DFT results

* orthorhombic KVMoO6 in Pnma: DFT-r2SCAN heat of formation -2.35 eV/atom